Computed values

CH3CH2C(ads) → CH3CHC(ads) + H(ads) on Si-terminated Mo3Si(110); rev-vdW-DF2; C–H distance in the transition state, breaking bond: 1.65 Å; absolute value of the transition-state imaginary frequency, frozen slab: 778 cm-1; net charge on the adsorbate at the saddle point (Bader partitioning): -1.33 e; zero-point energy contribution to the forward activation barrier: -0.13 eV
t-Hf0.5Zr0.5O2:Eu (P42/nmc) with 18.8% Eu on the cation sublattice and 4.69% charge-compensating V_O on the O sublattice, zero pressure, one Hf13Zr13Eu6O61 SQS; HSE (remark: not checked against measurements; the tetragonal cell is distorted, and is tetragonal only on average; nearer to cubic than to tetragonal; 4f levels left out); calculated VBM–CBM gap (counting any defect levels): 5.58 eV
SiH2Cl adsorbed on Si-terminated CoSi2(111) precovered with 16.1 Si per nm², 1.12 nm² cell; r2SCAN+rVV10//rev-vdW-DF2 (remark: the same calculation in rev-vdW-DF2 missed its lab check on clean surfaces); formation energy relative to SiH4(g), HCl(g) and H2(g): -1.62 eV; coverage-induced change in adsorption energy from the clean surface (positive if weaker): 0.27 eV
amorphous HfO2 with 6.7 OH per 100 Å² of surface, reaction O-H* + MoO2Br2 → O-MoOBr2(OH)*, 1.19 nm² periodic slab model; ωB97M-V//r2SCAN+rVV10 (remark: r2SCAN+rVV10 missed its lab check on barriers; one patch of a glass that a learned potential made); transition-state energy relative to the adsorbed state: 0.68 eV; saddle-point energy relative to the isolated reactants: -1.37 eV
Al on Mo's site in free-standing monolayer 2H-MoSe2; r2SCAN+rVV10 (remark: such values missed their lab check); (−2/−1) double acceptor level above the valence band: 1.72 eV; (−2/−1) double acceptor level below the conduction band: -0.15 eV; (-1/-2) transition level referenced to vacuum: -3.86 eV
B–Cu pair (neutral atoms, isolated), most stable electronic state found, E = 0 for the dissociated atoms; scalar-relativistic ωB97M-V (remark: not checked against measurements); interatomic potential at 0.1 Å: 10241.6 eV; interatomic potential at 0.125 Å: 7125.3 eV; interatomic potential at 0.15 Å: 5175.3 eV; interatomic potential at 0.2 Å: 2944.8 eV; interatomic potential at 0.25 Å: 1806.6 eV; interatomic potential at 0.3 Å: 1182.4 eV
Si dangling bond (backed by three O) with added F near the interface of SiO2 on Si(001) (model 4), depth in a-SiO2 = 3.3 Å, relative to interface 1; HSE (remark: one site in one model; shallow levels aren't counted; a lower structure may be missing); stable charge q for EV ≤ EF ≤ EC of Si: 0.00 e
Ta(110) whose terrace holds 3.3 F atoms per nm², etch step *TaOF2 + *F → TaOF3(g) (the Ta is an adatom, and takes F from the terrace), in-plane supercell area: 1.23 nm2; r2SCAN+rVV10; ZPE correction to the activation energy: -0.02 eV; ZPVE correction to the reaction energy to the isolated products: -0.01 eV